formula	space group	case	method	remark	result
wurtzite GaN with Li on 2.08% of the cation sites and Zr on 4.17% of the cation sites	-	stress-free, one quasi-random Ga45Zr2LiN48 cell	r2SCAN+rVV10	not checked against measurements	thickness-extensional coupling factor squared, k_t² 2.5 %
monoclinic HfO2	#14	point defect Ir_i, charge +1, atom: Hf with 7 O at 2.08 to 2.24 Å and 1 Ir at 2.54 Å, 2.5 Å from the defect	r²SCAN	-	net Bader charge on Hf in the ground state 2.56 e; Bader charge difference Δq of Hf (defective minus pristine crystal) -0.09 e
gaseous GaMe3(AsH3)	-	name: (arsine)trimethylgallium	ωB97M-V//ωB97X-D3(BJ)	-	C 2p character of the orbital vacated on vertical ionization 75 %; Ga 4p character of the orbital vacated on vertical ionization 11 %; H 1s character of the orbital vacated on vertical ionization 7 %; C 2s character of the orbital vacated on vertical ionization 4 %; r_rms (ionized orbital, vertical ionization) 1.9 angstrom
unsupported (011) nanosheet comprising 5 cationic layers of antipolar Pbca-Hf0.5Zr0.5O2	-	orientation given in the axes of a 10.0 × 5.2 × 5.1 Å cell, Hf planes alternating with Zr planes, both faces clean	one-shot HSE06 on r2SCAN+rVV10 orbitals and geometries	not checked against measurements; it may have no barrier to the lower form; only metastable; the k-mesh can miss a band edge	ionisation energy I measured to the upper of the slab's two vacuum levels 7.42 eV; ionization energy of the surface with the lower vacuum level 6.85 eV; electron affinity χ on the side with the higher vacuum level 2.05 eV; electron affinity of the surface with the lower vacuum level 1.48 eV; calculated Eg (counting any surface states) 5.37 eV
isolated Ru adatom on one Pd layer pseudomorphic with Cu(111)	-	-	r2SCAN+rVV10	this method missed its lab check on metal adatoms; a lower site may have been missed; the added element's arrangement is assumed; one such structure, met by chance	ΔE_ads relative to the free atom, after incorporation into or rearrangement of the surface -4.741 eV
a 3-atom Pt cluster on monolayer WS2	-	lowest form found, unreacted with the surface	rev-vdW-DF2	the same calculation in r2SCAN+rVV10 missed its lab check; the program warned about an electronic state	E_bind per atom, free-atom reference (positive = stable) 3.55 eV
aqueous [BF2(OH)2]⁻	-	tetrahedral, singlet	B3LYP-D4/C-PCM with no outer waters	-	highest ν_harm 3834 cm^-1
the gas-phase dissociation AlMe(SH) → AlMe + SH	-	-	CCSD(T)//ωB97X-D3(BJ)	not checked against measurements	BDE at 0 K 2.51 eV
the gas-phase dissociation ZrCpBr2 → ZrBr2 + Cp	-	-	r2SCAN-D4//ωB97X-D3(BJ)	not checked against measurements	BDE at 0 K 4.59 eV
amorphous multicomponent oxide with In, Ga and Zn cations in a mole ratio of 2:1:2	-	O atom (bonded to 3 In and 1 Ga; 3.79 Å from the defect) at interstitial H (charge -1; as a hydroxyl; nearest metals Ga at 2.3 Å, In at 2.4 Å, Zn at 2.7 Å, In at 2.7 Å and Zn at 2.8 Å)	r²SCAN	such values missed their lab check; a learned potential made the glass; it may ionize in a larger cell; metals trap two of the electrons, and in HSE06 such forms are almost never as stable as charge +1	¹⁷O quadrupolar coupling constant C_Q 2.27 MHz; electric field gradient asymmetry parameter 0.89
nitrogen substituting for oxygen in amorphous indium gallium zinc oxide (In:Ga:Zn = 3:1:1)	-	at the oxygen site bound to gallium at 1.85 and 1.95 Å and to indium at 2.16 Å before defect formation	HISS	a learned potential made the glass; not checked against measurements, and a related check on crystals missed; one site in one model	trap depth Ec − Et (-1/+1) 0.24 eV; trap level Et − Ev (-1/+1) 2.66 eV
amorphous Ta2O5 with 4.7 OH per nm²	-	reaction O-[C3H9Si]* + MoCl5 → O-MoCl4* + [C3H9Si]Cl at a full inhibitor layer of (dimethylamino)trimethylsilane (bound by SiMe3(NMe2) + H* → SiC3H9* + C2H7N; 3.9 per nm²), less one molecule per cell,, 1.27 nm² cell, gas at 10 Pa	transition-state theory on rev-vdW-DF2//r2SCAN+rVV10	not checked against measurements; one patch of a glass that a learned potential made; the slab has a lower form; with estimated vibrations	log10 of the site-normalised net rate (s⁻¹) at 250 °C, parallel reactions not considered -20.7; log10 of the site-normalised net rate (s⁻¹) at 400 °C, parallel reactions not considered -16.1; log10 of the site-normalised net rate (s⁻¹) at 550 °C, parallel reactions not considered -13.1
gaseous PHF2	-	name: difluorophosphine	ωB97M-V//ωB97X-D3(BJ)	-	cation relaxation energy (E_relaxed − E_neutral geometry) -0.56 eV
amorphous Si3N4 with surface densities of 4.3 NH2 and 4.3 NH per nm²	-	reaction NH2* + BuCCH → C6H9* + NH3 (BuCCH = 1-hexyne), at a gas pressure of 10 Pa, in a 1.16 nm² simulation cell	transition-state theory on HSE06-D3(BJ)//r2SCAN+rVV10	r2SCAN+rVV10 missed its lab check on sticking probabilities; its edge-sharing tetrahedra may be unusually reactive; one patch of a glass that a learned potential made; the slab has a lower form; with estimated vibrations	log10 of the site-normalised net rate (s⁻¹) at 150 °C, parallel reactions not considered -14.5; log10 of the site-normalised net rate (s⁻¹) at 250 °C, parallel reactions not considered -12.0; log10 of the site-normalised net rate (s⁻¹) at 350 °C, parallel reactions not considered -10.2; log10 of the site-normalised net rate (s⁻¹) at 450 °C, parallel reactions not considered -8.9
melt-quenched amorphous InGaZnO4 (quench rate 270 K/ps)	-	O atom (bonded to 1 In and 2 Ga; 3.01 Å from the defect) at interstitial H (charge -1; as a hydroxyl; nearest metals Zn at 2.6 Å, In at 2.6 Å, In at 2.7 Å, Ga at 3.0 Å and In at 3.4 Å)	LAK on r2SCAN geometries	such values missed their lab check; a learned potential made the glass; metals trap two of the electrons, and in HSE06 such forms are almost never as stable as charge +1	¹⁷O quadrupolar coupling constant C_Q 4.71 MHz
bare, unpassivated (0001) surface of the α polymorph of Al2O3	-	C atom (in C4H10Ga; bonded to 3 H and C; C-C 1.53 Å) of reacted GaEt3 (split into C4H10Ga (on Al and O) and C2H5 (on Al)), coverage = 0.73/nm2	PBEsol ΔSCF on r2SCAN+rVV10 geometries	its lab check passed, but had no case like this; other products may be lower	C 1s core-level binding energy (CLBE, from the surface's pre-adsorption vacuum level, aligned to one measured peak) 290.94 eV